Simulation summary

According to DFT (r2SCAN), monoclinic MoCa3O5 (C2/m, no. 12) has a volume of 13.3 Å³/atom.

At the r2SCAN+rVV10 level, tetragonal MoSn2O4 (P4/nmm, no. 129) shows a theoretical band gap of 0.00 eV.

At the r2SCAN+rVV10 level, MgAu2S2 (P-1) shows a density of 7.41 g/cm³, an energy above competing phases of 50 meV/atom and a cohesive energy of 3.78 eV/atom.

At the r2SCAN+rVV10 level, monoclinic IrAlMgNaO6 (C2, no. 5) shows a largest atomic moment of 1.15 μB, a magnetisation of 0.00 T and a lead of parallel spins over the best other order of -72.6 meV per magnetic atom.

According to DFT (r2SCAN), monoclinic TiZn2Sr2N4 (P2_1, no. 4) has a volume of 14.8 Å³/atom.

At the DFT (r2SCAN) level, monoclinic ordered ZnTe0.5S0.5 (Cm, no. 8) shows a bulk modulus of 61 GPa.

At the DFT (r2SCAN) level, the (310) surface of cubic InZnSc (F-43m, no. 216) shows a surface energy of 1.35 J/m2.

According to diffusion Monte Carlo on cohesion (with LDA's fixed nodes), LiBe3BO5 (Pmn21) has a cohesive energy by diffusion Monte Carlo of 6.02 eV per atom.